When W2Mo2S7Se (Pm) (-1.5% biaxial strain in the (001) plane) is calculated with DFT (LDA), the directionally averaged hole effective mass (harmonic mean) is 0.803 m₀. When w-AlN is calculated with DFT (PBEsol), the theoretical smallest valence-to-conduction band gap at the same k-point is 4.378 eV. As measured, AlN (P63mc) has a band gap of 6.2 eV (2H, 300 K). When ordered SnS<sub>1.25</sub>Te<sub>0.75</sub> (Cm) is calculated with PBE+D3(BJ), the min. S–1NN distance is 2.592 Å and the longest S bond length in the first coordination shell is 2.671 Å. When Co2 Pt1 Si4 Zr1 (Pm) (at 8 gigapascals) is calculated with DFT (PBE), the average DOS within approximately ±0.2 eV of the Fermi level is 0.419 states/eV per atom.